BLYP run on Y3Sc3FeSb2 (space group Amm2), -1% axial strain in the [010] direction finished: density of states within about 0.2 eV of the Fermi energy = 1.087 states/eV per atom
PBE run on Fe2PBr (space group R-3m), at 6 GPa (remark: doubtful) finished: density of states within about 0.2 eV of the Fermi energy = 0.463 states/eV per atom, spin polarization around the Fermi energy = -51.33 %